DFT results

When a neutral vacancy on the scandium sublattice in LuScZrO<sub>5</sub> [#36] (32-atom cell, chemical potentials of the pure elements) is calculated with r2SCAN meta-GGA, the energy of formation is 14.5 eV.
When a neutral S vacancy (site 2 of 5) in Mo4S5SeTe2 [Pm] (24-atom cell, from the pure elements) is calculated with rVV10, the energy of formation is 3.1 eV.
When neutral copper in an interstitial position in GeSe [#8] (Ge-rich limit, 30-atom supercell) is calculated with r2SCAN meta-GGA, the energy of formation is 1.0 eV.
When a neutral vacancy on the phosphorus sublattice (site 3 of 6) in Nb<sub>4</sub>AsP<sub>3</sub> [#6] (32-atom cell, chemical potentials of the pure elements) is calculated with PET-OMat-S+D3(BJ) (machine-learned potential), the energy of formation is 4.5 eV.
We ran r2SCAN+SOC on a neutral Bi-on-Pd antisite in La2Pd2Bi [P4/mbm] (30-atom cell, from the pure elements) (remark: doubtful: it includes the strain energy of another functional's geometry) and found that its energy of formation is 0.5 eV.
When a neutral vacancy on the tantalum sublattice (site 2 of 3) in Ta<sub>6</sub>CN<sub>2</sub> [#164] (36-atom cell, chemical potentials of the pure elements) is calculated with MACE-MPA-0 (machine-learned potential), the energy of formation is 2.4 eV.
We ran DFT-LDA on a neutral vacancy on the oxygen sublattice (next to 2 Cd and 4 Mg) in MgCdO<sub>2</sub> [#59] (32-atom cell, chemical potentials of the pure elements) (remark: doubtful: it includes the strain energy of another functional's geometry) and found that its energy of formation is 4.5 eV.
When neutral palladium on the iron site in MnFePd<sub>2</sub>Ni<sub>4</sub> [#25] (32-atom cell, chemical potentials of the pure elements) is calculated with GGA-PBEsol, the energy of formation is 0.5 eV.
We ran HSE06 hybrid DFT on a neutral vacancy on the nickel sublattice (5-fold site) in Sr<sub>2</sub>RhNi<sub>3</sub>Sb<sub>4</sub> [#115] (30-atom cell, chemical potentials of the pure elements) (remark: doubtful: it includes the strain energy of another functional's geometry) and found that its energy of formation is 0.5 eV.
We ran HSE06 hybrid DFT on neutral zinc on the scandium site in ScPt<sub>2</sub>Zn<sub>2</sub>Ga<sub>2</sub> [#166] (28-atom cell, chemical potentials of the pure elements) (remark: doubtful: it includes the strain energy of another functional's geometry) and found that its energy of formation is 2.1 eV.
When neutral antimony on the arsenic site (site 3 of 4) in GaAl<sub>5</sub>As<sub>4</sub>Sb<sub>2</sub> [#156] (48-atom cell, chemical potentials of the pure elements) is calculated with r2SCAN+rVV10, the energy of formation is 0.8 eV.
When neutral gold on the copper site (next to 1 Al, 8 Au and 5 Cu) in Au<sub>5</sub>Cu<sub>4</sub>Al [#123] (40-atom cell, chemical potentials of the pure elements) is calculated with optPBE-vdW (remark: doubtful: it includes the strain energy of another functional's geometry), the energy of formation is 0.5 eV.
When neutral hydrogen in an interstitial position in CaInGaF<sub>6</sub> [#149] (27-atom cell, chemical potentials of the pure elements) is calculated with PET-OMat-S (machine-learned potential), the energy of formation is 1.9 eV.
When a neutral Hg vacancy in MgHgS2 [I-42d] (40-atom cell, from the pure elements) is calculated with PET-OMat-S (machine-learned potential), the energy of formation is 2.9 eV.
When a neutral vacancy on the aluminum sublattice in Ru<sub>2</sub>PtCuAl<sub>2</sub> [#65] (24-atom cell, chemical potentials of the pure elements) is calculated with rev-vdW-DF2 (remark: doubtful: it includes the strain energy of another functional's geometry), the energy of formation is 3.8 eV.
We ran SCAN+rVV10 on a neutral vacancy on the tungsten sublattice (site 3 of 4) in W<sub>5</sub>Mo<sub>7</sub> [#10] (W-rich limit, 24-atom supercell) (remark: doubtful: it includes the strain energy of another functional's geometry) and found that its energy of formation is 3.6 eV.
When a neutral vacancy on the aluminum sublattice in Ga<sub>5</sub>AlN<sub>6</sub> [#25] (48-atom cell, chemical potentials of the pure elements) is calculated with OFR2 (remark: doubtful: it includes the strain energy of another functional's geometry), the energy of formation is 8.9 eV.
When a neutral strontium self-interstitial in Sr<sub>2</sub>AuZn<sub>3</sub> [#69] (36-atom cell, chemical potentials of the pure elements) is calculated with HSE06 hybrid DFT (remark: doubtful: it includes the strain energy of another functional's geometry), the energy of formation is 2.5 eV.
When neutral silver on the tin site (site 2 of 2) in AgSn<sub>2</sub>Sb<sub>3</sub> [#9] (36-atom cell, chemical potentials of the pure elements) is calculated with r2SCAN meta-GGA, the energy of formation is 0.9 eV.
When neutral gold on the magnesium site in Mg<sub>2</sub>Pd<sub>9</sub>Au [#123] (24-atom cell, chemical potentials of the pure elements) is calculated with MS0 (remark: doubtful: it includes the strain energy of another functional's geometry), the energy of formation is 1.6 eV.
We ran OFR2 on a neutral vacancy on the lanthanum sublattice (next to 4 Ba and 8 La) in BaLa<sub>4</sub> [#139] (La-rich limit, 25-atom supercell) (remark: doubtful: it includes the strain energy of another functional's geometry) and found that its energy of formation is 1.4 eV.
We ran SevenNet-l3i5 (machine-learned potential) on neutral oxygen in an interstitial position in cubic InP [#216] (In-rich limit, 32-atom supercell) and found that its energy of formation is -0.9 eV.
When a neutral Ta vacancy (site 1 of 2) in Ta3W2N5 [P-6m2] (40-atom cell, from the pure elements) is calculated with r2SCAN meta-GGA, the energy of formation is 1.2 eV.
When a neutral H interstitial in ZrPtSe2Te2 [P-3m1] (24-atom cell, from the pure elements) is calculated with r2SCAN+SOC (remark: doubtful: it includes the strain energy of another functional's geometry), the energy of formation is 0.9 eV.
When a neutral vacancy on the zinc sublattice (6-fold site) in La<sub>3</sub>Ag<sub>5</sub>Zn<sub>6</sub> [#12] (28-atom cell, chemical potentials of the pure elements) is calculated with GGA-PBEsol, the energy of formation is 0.9 eV.
We ran r2SCAN+D3(BJ) on a neutral H interstitial in Ba2Ru3O10 [P-1] (30-atom cell, from the pure elements) and found that its energy of formation is -2.1 eV.
When neutral niobium on the zirconium site in Hf<sub>2</sub>ZrNbN<sub>4</sub> [#25] (32-atom cell, chemical potentials of the pure elements) is calculated with PET-OMAD-S (machine-learned potential), the energy of formation is 1.6 eV.
We ran rev-vdW-DF2 on a neutral vacancy on the silver sublattice (10-fold site) in SrAg<sub>8</sub>Ga<sub>4</sub> [#12] (26-atom cell, chemical potentials of the pure elements) (remark: doubtful: it includes the strain energy of another functional's geometry) and found that its energy of formation is 0.5 eV.
We ran DFT-LDA on a neutral vacancy on the oxygen sublattice (3-fold site) in RbScSe<sub>2</sub>O<sub>6</sub> [#186] (40-atom cell, chemical potentials of the pure elements) (remark: doubtful: it includes the strain energy of another functional's geometry) and found that its energy of formation is 3.2 eV.
We ran r2SCAN meta-GGA on a neutral vacancy on the sulfur sublattice (site 4 of 4) in a sheet of Hf<sub>3</sub>PtS<sub>8</sub> (36-atom cell, chemical potentials of the pure elements) and found that its energy of formation is 1.9 eV.
When neutral yttrium on the manganese site in YMnSi [#62] (24-atom cell, chemical potentials of the pure elements) is calculated with HSE06 hybrid DFT (remark: doubtful: it includes the strain energy of another functional's geometry), the energy of formation is 1.0 eV.
We ran r2SCAN meta-GGA on neutral platinum on the silver site in Pt<sub>2</sub>AgS<sub>3</sub> [#164] (36-atom cell, chemical potentials of the pure elements) and found that its energy of formation is 1.4 eV.